## hydroxylated wurtzite ZnO(0001) (5.6 bridging OH/nm²), surface Zn atom (bonded to 3 O, and to N of the adsorbate; 1.0 Å below the adsorbate-free surface's top heavy atom) beside intact adsorbed HfCp(NMe2)3, adsorption density 0.92 nm⁻²
r2SCAN ΔSCF on r2SCAN+rVV10 geometries results
remark: its lab check passed, but had no case like this; the slab has an unscreened polarization field; partly dissociated, with a bond stretched by over 18%; a bond of the surface opens; less sure, as electrons probably drifted into a level that the hole pulls down
final-state (screening) part of the Zn 2p3/2 shift (relative to the substrate's own line): 0.00 eV